* BaGd2PtO5 (P4/mbm): r²SCAN rms displacement along one axis at 0 K (Ba) 0.038 Å, rms displacement along one axis at 0 K (Gd) 0.031 Å, rms displacement along one axis at 0 K (Pt) 0.027 Å, rms displacement along one axis at 0 K (O) 0.061 Å
* Zr2TiPd4Sb4 (I-42m): r²SCAN highest phonon frequency 240 cm-1, highest longitudinal phonon frequency at gamma 238 cm-1, mean phonon frequency 153 cm-1, Debye temperature of the mean phonon frequency 294 K, widest phonon gap 0 cm-1, zero point energy 28.5 meV/atom
* Ba2GeO2S2 (P2_1/m, #11): r²SCAN electronic permittivity 4.00, ionic permittivity 7.24, refractive index 2.00, birefringence 0.074, reflectance below the gap 0.111, electronic polarisability 18.8 Å³ per formula unit
* KAlMo2O8 (P-3m1): r²SCAN formation energy -2.44 eV/atom